Au2CdSnS3Se (space group Cm, No. 8) by r²SCAN => formation energy -0.31 eV atom⁻¹